Computed values

[PET-OMat-S (machine-learned potential)] NZr₂ in P3̄m1, (101̄0) face, 8.5 Å film: E_surf = 1.9 J m-2
[optB88-vdW] HfS₆SnZr in R3, ultrathin sheet, 2 layers: valence band maximum below the vacuum level = 6.9 eV
[N12-SX] AsGa₂InN₂ in P3m1: calculated highest occupied to lowest unoccupied eigenvalue gap = 0.000 eV
[vdW-DF-cx] TaWS3Se in Cm, sheet, 1 layer: near-Fermi-level density of states (DOS, window half-width ≈ 0.2 eV) = 0.482 states/eV per atom
[hybrid DFT (HSE06)] Li₈Pb₃ in C2/m, (110) face, 12.1 Å film (remark: doubtful: it includes the strain energy of another functional's geometry): E_surf = 0.7 J m-2
[DFT (r2SCAN)] B₂CrW in I4₁md: near-Fermi-level density of states (DOS, window half-width ≈ 0.4 eV) = 0.457 states/eV per atom
[HSE06@PBE] LiF (lithium fluoride) in I4/mmm, under -1.6% of biaxial strain in the (001) plane: calculated widest gap in the density of states around EF = 11.61 eV, calculated highest occupied to lowest unoccupied eigenvalue gap = 11.61 eV; vs experimental value: unstrained LiF (rock salt, Fm-3m): band gap 13.7 eV (mostly low-temperature values)
[r²SCAN+D3(BJ)] ZrF₄ (zirconium fluoride) in Ccce, ultrathin sheet, 1 layer: cleavage energy Ecl = 0.2 J m-2